Calculated properties

Calculations on Ni3In2SbO8 (space group R-3m) with r²SCAN yield a ΔEf of -1.4 eV per atom.
With r2SCAN+rVV10, we obtain for orthorhombic Ag₃TaSe₂S₂ (space group Pmn2₁) a ΔEf of -0.5 eV per atom.
Calculations on tetragonal Cs₂ZnSnTe₄ (space group I4̄2m) with r2SCAN+rVV10 yield a ΔEf of -0.8 eV per atom.
With r²SCAN, we obtain for ilmenite-type KSbO₃ a ΔEf of -1.8 eV per atom.
With HSEsol, we obtain for monoclinic AgNiCoO₄ (space group P2/m) a ΔEf of -0.9 eV per atom.
Calculations on GaCCl6F (space group P-1) with r2SCAN+rVV10 yield a ΔEf of -1.0 eV per atom.
With r²SCAN, we obtain for Ni3CdGaGe (space group P-6m2) a ΔEf of -0.2 eV per atom.
Calculations on rhombohedral Cu₃ZnGa₂ (space group R3m) with r²SCAN yield a ΔEf of -0.1 eV per atom.
Calculations on monoclinic K₄Ti₉O₂₀ (space group C2) with r2SCAN+U yield a ΔEf of -3.1 eV per atom.
With r²SCAN, we obtain for Ti4GeSi7 (space group P-1) a ΔEf of -0.5 eV per atom.
Calculations on tetragonal K₁₃Sr₆O₆ (space group P4/mmm) with r²SCAN yield a ΔEf of -1.4 eV per atom.
Calculations on cubic TaNS (space group P2₁3) with HSE yield a ΔEf of -1.1 eV per atom.
With optB86b-vdW, we obtain for rhombohedral Ba₈Pt₃Cu (space group R3̄m) a ΔEf of -0.5 eV per atom.
With r²SCAN, we obtain for orthorhombic Nb₂MoTcB₆ (space group Amm2) a ΔEf of -0.6 eV per atom.
Calculations on Nb3Sb2Te5 (space group I-43m) with r2SCAN+rVV10 yield a ΔEf of -0.5 eV per atom.
With r²SCAN, we obtain for trigonal Zr₁₁N₁₂ (space group P3̄m1) a ΔEf of -1.9 eV per atom.
With r²SCAN, we obtain for tetragonal BeGa₂SnAs₄ (space group I4̄) a ΔEf of -0.3 eV per atom.
Calculations on trigonal Ca₂PbS₃ (space group P3̄m1) with r2SCAN+rVV10 yield a ΔEf of -1.9 eV per atom.
With vdW-DF-cx, we obtain for HfPo2Te3 (space group Cmcm) a ΔEf of -0.4 eV per atom.
Calculations on hexagonal InGaTe₂ (space group P6₃mc) with HSEsol yield a ΔEf of -0.4 eV per atom.
Calculations on rhombohedral Sc₃BeB₅ (space group R32) with r2SCAN+rVV10 yield a ΔEf of -0.7 eV per atom.
Calculations on monoclinic K₂NaSbSeS₃ (space group P2₁) with r2SCAN+rVV10 yield a ΔEf of -1.0 eV per atom.
Calculations on rhombohedral NaInSnP₂ (space group R3m) with r2SCAN+rVV10 yield a ΔEf of -0.4 eV per atom.
Calculations on ScSnS3 (space group R-3) with r2SCAN+rVV10 yield a ΔEf of -1.3 eV per atom.
With r²SCAN, we obtain for tetragonal Li₃MgPt₂H₁₂ (space group P4̄m2) a ΔEf of -0.3 eV per atom.
With r2SCAN+rVV10, we obtain for tetragonal YBiTe (space group P4/nmm) a ΔEf of -1.2 eV per atom.
With r²SCAN, we obtain for hexagonal BeAlB (space group P6̄m2) a ΔEf of 0.2 eV per atom.
With r2SCAN+rVV10, we obtain for BaPdAs2O7 (space group C2/m) a ΔEf of -1.7 eV per atom.
With r²SCAN, we obtain for C11b NbSi₂ a ΔEf of -0.4 eV per atom. In the lab, NbSi2 (P6222) shows a formation enthalpy of -32.1 kcal/mol (298 K).
Calculations on orthorhombic CsNaCaI₃Br (space group Pmc2₁) with r²SCAN yield a ΔEf of -1.8 eV per atom.
Calculations on rhombohedral Mg₃Zr₁₂N₁₆ (space group R3̄m) with r²SCAN yield a ΔEf of -1.8 eV per atom.
Calculations on rhombohedral FeRhO₃ (space group R3c) with r2SCAN+U yield a ΔEf of -1.3 eV per atom.